DFT results

[r2SCAN+SOC] BaCuGe3 (100) surface in I4mm, 9.0 Å film (remark: doubtful): density of states within about 0.2 eV of the Fermi level = 0.311 states/eV per atom
[HSE06 hybrid DFT] Al4GaPSb4 in Imm2: calculated band gap = 1.1 eV
[r2SCAN meta-GGA] Mg3Nb6O11 in P-3m1, W_Mg (6-fold site), 1 in 6: net spin moment of the cell = 2.001 μB
[r2SCAN meta-GGA] B2 AlIr in Pm-3m, Rh_Ir, 1 in 16: lattice constant a = 2.993 Å, mean distance from the doped site to its 8 nearest neighbours = 2.583 Å, change in volume per atom = -0.078 %
[r2SCAN+D3(BJ)] S10Sn4Ti in P-3m1, Al_Sn (site 2 of 2), 1 in 16: lattice constant a = 3.604 Å, lattice constant c = 29.39 Å, mean distance from the doped site to its 6 nearest neighbours = 2.451 Å, change in volume per atom = -1.100 %
[r2SCAN+rVV10] CuBC4N4 in P-43m, Zr substituting for Cu, 1 in 4: net spin moment of the cell = 1 μB, largest spin moment on one atom = 0.309 μB
[WC] LaRh2Si2 (100) surface in I4/mmm, 6.1 Å film: density of states within about 0.2 eV of the Fermi level = 0.734 states/eV per atom
[r2SCAN meta-GGA] La4PdAg3 in Pmm2, neutral La vacancy (next to 6 Ag and 1 Pd), 32-atom cell, from the pure elements: formation energy = 2.1 eV
[r2SCAN meta-GGA] PtTa (001) surface in Pmma, 5.0 Å film: density of states within about 0.2 eV of the Fermi level = 0.912 states/eV per atom
[DFT (PBEsol)] CdTe, Pd_Cd, 1 in 16 (remark: doubtful: it includes the strain energy of another functional's geometry): substitution energy = 1.4 eV
[PBEsol+DMFT] MnN3Sr3 in Cmcm, neutral N_i, 28-atom cell: largest lasting moment of a d shell in the paramagnet = 2.024 μB, largest instantaneous moment of a d shell = 2.471 μB
[DFT (PBEsol)] Cs2Se4Sn2Sr in C2/m (remark: doubtful): hole mass (harmonic mean over directions) = 0.551 m_e